{"compound": "reaction Ru(C6H6)(chd)* → Ru(cyclo[CH2CHCHCHCHCH])(C6H6)* + H* on Ru(0001)", "system": "chd: 1,3-cyclohexadiene", "method": "harmonic transition-state theory on r2SCAN+rVV10//rev-vdW-DF2", "remark": "the same calculation in rev-vdW-DF2 missed its lab check on barriers", "log10 k_fwd (s⁻¹) at 200 °C": -0.3, "log10 k_fwd (s⁻¹) at 300 °C": 1.9, "log10 k_fwd (s⁻¹) at 400 °C": 3.5, "log10 kb (s⁻¹ per site, unit coverages) at 300 °C": -23.8, "log10 of the fraction of gas-phase collisions with the surface that lead to reaction at 300 °C": 0.0}
{"compound": "elementary step cyclo[C(CH₃)CH₂CH₂CH₂CHCH]* → cyclo[C(CH₃)CH₂CH₂CHCHCH]* + H* on the Mo(110) surface", "method": "harmonic transition-state theory on rev-vdW-DF2", "remark": "this method missed its lab check on barriers", "log10 k_fwd (s⁻¹) at 200 °C": 11.9, "log10 k_fwd (s⁻¹) at 300 °C": 12.1, "log10 k_fwd (s⁻¹) at 400 °C": 12.3, "log10 kb (s⁻¹ per site, unit coverages) at 300 °C": 5.5}
{"compound": "N₂H₄ + F → NH₂NH + HF reaction with all species adsorbed on Rh(111)", "method": "harmonic transition-state theory on rev-vdW-DF2", "remark": "this method missed its lab check on barriers; a lower minimum lies just before the saddle", "log10 of the forward rate coefficient in s⁻¹ per surface site at 200 °C, for unit coverages of the reactants": 13.0, "log10 of the forward rate coefficient in s⁻¹ per surface site at 300 °C, for unit coverages of the reactants": 12.9, "log10 of the forward rate coefficient in s⁻¹ per surface site at 400 °C, for unit coverages of the reactants": 12.9}